| Compound | Case | Method | Remark | Result |
|---|---|---|---|---|
| N at the bcc Mo Σ5 (310)[001] symmetric tilt GB | minimum-energy interstitial configuration, one solute per 0.78 nm² | r²SCAN | this method missed its lab check | segregation energy from interstitial solution in bulk molybdenum (negative when the solute is bound) -1.88 eV |
| B at the Mo/TiN coincidence phase boundary, (110) plane of Mo against the N-terminated (111) plane of TiN | one solute atom per 0.98 nm², with TiN strained 0.2% and -2.7% to fit a 14:13 surface-cell match at 0.8° rotation | GGA-PBEsol | not checked against measurements; an idealized interface, with no sites tried inside the TiN | energy change on moving the solute from an interstitial site in bulk Mo to the most stable segregation site -1.54 eV |
| interfacial C in Mo(110)/bcc Ta(110) matched in a coincidence cell | Γ = 1/0.63 atoms/nm², 9:8 interface supercell, twisted by 19.5°, Ta lattice strained 1.1% and 1.1% | GGA-PBEsol | not checked against measurements; an idealized interface, with no sites tried inside the Ta; an atom of the conductor has entered the other material | energy change on moving the solute from an interstitial site in bulk Mo to the most stable segregation site -1.13 eV |
| carbon at the coincidence-lattice interface of molybdenum (110) with the tantalum-terminated (0001) face of WC-type TaN | one solute atom per 1.05 nm², with TaN strained 1.4% and -0.7% to fit a 15:14 surface-cell match at 0.4° rotation | RPBE | not checked against measurements; an idealized interface, with no sites tried inside the TaN | energy change on moving the solute from an interstitial site in bulk Mo to the most stable segregation site -1.99 eV |